Zr3Si3N8 (P-6, #174)
functional: MACE-MPA-0 (machine-learned potential)
remark: without LO-TO splitting
top zone-centre optical mode: 766 cm⁻¹